DFT results

formula  space group  case  functional  outer atoms move out from slab middle (Y) [Å]  outer atoms move out from slab middle (In) [Å]  outer atoms move out from slab middle (Ir) [Å]  outer atoms move out from slab middle (Pt) [Å]
Y2IrPtIn4  Amm2  (010) surface, ending in Y2IrPtIn4 over Y2IrPtIn4  r2SCAN meta-GGA  -0.20  0.14  -0.16  -0.10